monoclinic (P21/c) Hf0.5Zr0.5O2 with Sc on 6.25% of the cation sites and compensating vacancies on 1.56% of the O sites, clamped to the polar phase's (001) plane at +2% biaxial strain, in its own lowest orientation, one quasi-random Hf15Zr15Sc2O63 cell; r²SCAN+rVV10; V per cation: 34.79 Å^3; average biaxial film stress σf (compressive negative): 0.1 GPa
bare ruthenium(0001), reaction HfCp(NMe2)3 → Hf(C5H5)(NMe2)2* + NMe2* (HfCp(NMe2)3 = (cyclopentadienyl)tris(dimethylamido)hafnium) at a full inhibitor layer of HCOOH (bound by HCOOH → CHO2* + ½ H2; 7.6 per nm²), 1.57 nm² surface unit cell, gas-phase pressure of 10 Pa; transition-state theory on rev-vdW-DF2//r²SCAN+rVV10 (remark: not checked against measurements; a structure isn't fully relaxed; from a constrained structure, not a true saddle; its electronic state is in doubt; the inhibitors move aside, over an unknown barrier; with estimated vibrations); base-10 logarithm of the unimolecular rate constant from the adsorbed state in s⁻¹ at 250 °C: -41.2
amorphous In-Ga-Zn oxide (In:Ga:Zn = 1:3:2), Ga atom (neighbours O at 1.81, 1.84, 1.84 and 1.88 Å; nearest metal Zn at 3.08 Å), defect-free, quenched sample 7; HSE06 ΔSCF on r²SCAN geometries (remark: not checked against measurements; a learned potential made the glass); Ga 2p core-level binding energy shift relative to the Ga average in the defect-free film: 0.09 eV
hydroxylated wurtzite ZnO(0001), with 5.6 bridging OH per nm², surface O atom (bonded to H and Zn, and to Ga of the adsorbate; donating an H bond to O; 0.5 Å above the adsorbate-free surface's top heavy atom) beside the adsorbed product of the step O-H* + GaEt3 → O-GaEt2* + C2H6, coverage 0.92 per nm²; r²SCAN ΔSCF on r²SCAN+rVV10 geometries (remark: its lab check passed, but had no case like this; the slab has an unscreened polarization field; the product may have lower forms); ΔBE_final(O 1s) vs. substrate peak: 1.06 eV
amorphous InGaZnO4, Zn atom (bonded to 4 O; 2.54 Å from the defect) at an O vacancy holding two H (charge 0; as two H on metals; the missing O was bonded to 1 Ga and 3 Zn; nearest metals Zn at 1.7 Å, Zn at 1.9 Å, Zn at 2.5 Å, Ga at 3.1 Å and In at 3.4 Å); LAK on r²SCAN geometries (remark: such values missed their lab check; a learned potential made the glass); electric quadrupole interaction constant C_Q(⁶⁷Zn): 25.7 MHz
gas-phase reaction cyclo[CH(CH3)CH2CH2CH2CH2CH2] → cyclo[C(CH3)CH2CH2CH2CH2CH] + H2; r²SCAN+rVV10//PBE0-D3(BJ) (remark: not checked against measurements); reaction enthalpy ΔrH at T = 298 K: 114.7 kJ mol⁻¹
C–B bond scission in BC* to give C* and B* on Si-terminated CoSi2(111); harmonic transition-state theory on optB88-vdW//rev-vdW-DF2 (remark: the same calculation in rev-vdW-DF2 missed its lab check on barriers); log10 of the forward rate constant in s⁻¹ at 200 °C: -4.3; log10 of the forward rate constant in s⁻¹ at 300 °C: -1.3; log10 of the forward rate constant in s⁻¹ at 400 °C: 0.9
one Ir atom on free-standing monolayer 1H-TaS2 with one S vacancy in the upper face, at the transition state for passing through; rev-vdW-DF2; ΔE_def(sheet): 3.06 eV